{"compound": "gas-phase protolysis Cu(P(CH3)3)(acac) + N2H4 → Cu(P(CH3)3)(NH2NH) + Hacac", "system": "Hacac: acetylacetone (enol), acac: acetylacetonate", "method": "ωB97X-D3(BJ)", "reaction entropy at 298 K and 1 bar [J/(mol K)]": 27.1, "zero-point contribution to the reaction enthalpy [kJ/mol]": -2.3}
{"compound": "a-In-Zn-O (cation ratio In:Zn = 1:2)", "system": "Zn atom (bonded to 4 O; to 5 O without the defect; 2.43 Å from the defect) at an O vacancy holding two H (charge 0; as two H on metals; the missing O was bonded to 2 In and 2 Zn; nearest metals In at 2.1 Å, Zn at 2.2 Å, Zn at 2.4 Å, In at 2.8 Å and Zn at 3.0 Å)", "method": "DFT (r2SCAN)", "remark": "such values missed their lab check; a learned potential made the glass; includes a lasting rearrangement of the glass", "quadrupole coupling C_Q of ⁶⁷Zn [MHz]": 32.9, "field-gradient asymmetry η": 0.38}
{"compound": "Si-I", "system": "N-Sn pair (N_i–Sn_Si), net spin 1 μB at charge 0 and 0 μB at charge -1, in a metastable form at charge 0", "method": "hybrid DFT (HSE06)", "remark": "such values missed their lab check", "emission width at 0 K (hole capture at charge -1) [eV]": 0.14}
{"compound": "near-interface W_Ga with added H in a-SiO2/a-InGaZnO4 (model 2)", "system": "1.8 Å into the amorphous InGaZnO4 from interface 1", "method": "DFT (r2SCAN)", "remark": "one site in one model; includes a wider rearrangement of the stack; an unsure charge correction; the passivant doesn't stay bonded at the defect; not checked against measurements", "binding energy (positive if bound) relative to a free H atom (charge +3 before and after) [eV]": 1.87, "binding energy (positive if bound) relative to a free H atom (Fermi level at the VBM of amorphous InGaZnO4) [eV]": 4.16, "binding energy (positive if bound) relative to a free H atom (Fermi level at mid-gap of amorphous InGaZnO4) [eV]": 3.41, "binding energy (positive if bound) relative to a free H atom (Fermi level at the CBM of amorphous InGaZnO4) [eV]": 2.65}
{"compound": "interstitial O near the interface of ZrO2/SiO2 on Si(001)", "system": "0.9 Å into the amorphous SiO2 from interface 1, the upper (001) face of Si against SiO2, bonded to 2 Si at charge +1, bonded to 2 Si at charge -2", "method": "TASK", "remark": "one site in one model; shallow levels aren't counted; the defect moves or rebonds away from this site; its depth differs with its charge", "stable charge across the gap of Si [e]": -2}
{"compound": "In-Ga-Zn oxide (amorphous, 1:1:2 metal atomic ratio)", "system": "O atom (bonded to 3 In and 1 Zn; to 3 In without the defect; 3.35 Å from the defect) at interstitial H (charge -1; as a hydroxyl; nearest metals Zn at 2.5 Å, Zn at 2.6 Å, Ga at 2.7 Å, In at 2.9 Å and Zn at 3.0 Å)", "method": "LAK on r²SCAN geometries", "remark": "such values missed their lab check; a learned potential made the glass; metals trap two of the electrons, and in HSE06 such forms are almost never as stable as charge +1; includes a lasting rearrangement of the glass", "quadrupole coupling C_Q of ¹⁷O [MHz]": 1.88}
{"compound": "monoclinic HfO2", "system": "vacancy-vacancy pair (V_O–V_Hf), on the O site with 3 Hf neighbours at a mean 2.08 Å, net spin 2 μB at charge +2 and 1 μB at charge +1", "method": "DD-r²SCAN", "remark": "the host also self-traps holes; from an extrapolated curve; such barriers missed their lab check, and real ones can be far lower", "classical capture barrier from the configuration-coordinate curves (hole capture at charge +1) [eV]": 0.01, "Marcus capture barrier (hole capture at charge +1) [eV]": 0.02}
{"compound": "short-circuited NbN(111)/wz-Al0.86B0.14N(0001)/NbN(111) heterostructure with each electrode terminated by its N plane", "system": "8 cation planes thick, ordered alloy with zigzag chains of the rarer cation, rock-salt NbN strained to fit the film, single domain", "method": "PBEsol on r²SCAN+rVV10 geometries", "remark": "not checked against measurements; an electrode reconstructed; an interface reacted", "out-of-plane electric field in the film (negative if it opposes the polarization) [MV/cm]": -5.4}